Within PBEsol, Mn substituting for Mo in wolframite-type MgMoO4 (P2/c) (1 in 4) is found to have a net spin moment of the cell of 1 μB and a largest spin moment on one atom of 0.954 μB.